Simulation summary

r2SCAN on HSE06 geometries run on 4H-SiC, interstitial Ag atom, 4H polytype, charge 0, spin 1/2, about Cs symmetry, nucleus: Ag with 5 C at 2.00 to 2.44 Å and 5 Si at 2.15 to 2.46 Å, part of the defect, 2.15 Å from the atom with the most spin (remark: transition-metal guests' couplings missed their lab check; this charge is never the stable one) finished: isotropic hyperfine coupling constant of ¹⁰⁷Ag = 11.4 MHz, anisotropic ¹⁰⁷Ag hyperfine constant b (A∥ = a + 2b) = -3.39 MHz
PBEsol on HSE06 geometries run on monoclinic ZrO2 in P21/c, Ag on Zr's site, charge 0, spin 1/2, about C1 symmetry, nucleus: Ag with 4 O at 1.94 to 2.01 Å, part of the defect, 3.02 Å from the atom with the most spin (remark: transition-metal guests' couplings missed their lab check; a lower, rearranged state exists) finished: isotropic hyperfine coupling constant of ¹⁰⁷Ag = -1.43 MHz, anisotropic ¹⁰⁷Ag hyperfine constant b (A∥ = a + 2b) = -0.56 MHz